First-principles data

| Formula | Space group | Case | Method | Remark | Result |
|---|---|---|---|---|---|
| hexagonal Sc₂InN(101̄0) surface | P6₃/mmc, hexagonal | 5.6 Å film | LDA | - | density of states within about 0.2 eV of the Fermi energy 0.952 states/eV per atom |
| Pt2PdGe4 | R-3m | (11-20) surface, 9.9 Å film | r2SCAN | - | ⟨dNN⟩ 2.486 Å; vertical distance between the film's topmost and bottommost nuclei 8.368 Å; separation of the closest pair of atoms 2.410 Å |
| stannite-type CuMn₂InSe₄ | - | Mn-site Cr, 1 in 8 | HISS | doubtful | computed widest band gap in the vicinity of the Fermi level 2.324 eV |
| monoclinic Bi₂Sb₂STe₅ | Cm, monoclinic | ultrathin sheet, 1 layer | rev-vdW-DF2 | - | conduction band minimum below the vacuum level 4.61 eV |
| tetragonal InGa₄P₂As₃(100) surface | I4̄m2, tetragonal | 8.0 Å film | HSE06 | - | surface energy σ 0.69 J m-2 |
| Pd14CuBi | Amm2 | neutral Pd vacancy (site 5 of 7), 32-atom cell | HSE06 | - | density of states within about 0.4 eV of the Fermi energy 0.889 states/eV per atom |
| rhombohedral K₄CdBi₂(112̄0) surface | R3̄m, rhombohedral | 12.2 Å film | r2SCAN | - | surface energy σ 0.25 J m-2 |
| Au2Cu | - | (001) film, about 11 Å thick, with Ag for the outermost Au | r2SCAN | - | workfunction 4.28 eV |
| WPtNi | I4mm | (100) surface, 5.4 Å film | MACE-MPA-0 (machine-learned potential) | - | surface energy σ 2.20 J m-2 |
| orthorhombic AgGaS₂(010) surface | Pna2₁, orthorhombic | 4.0 Å film | HSE06 | - | ionization potential 6.84 eV |
| D024 TiPd₃ | - | - | r2SCAN | - | density of states within about 0.4 eV of the Fermi energy 0.439 states/eV per atom |
| Mg2PdO4 | Cmmm | S substituting for O (4-fold site), 12.5% S | HSE06 | - | computed widest band gap in the vicinity of the Fermi level 2.405 eV; computed HOMO-LUMO gap 2.405 eV |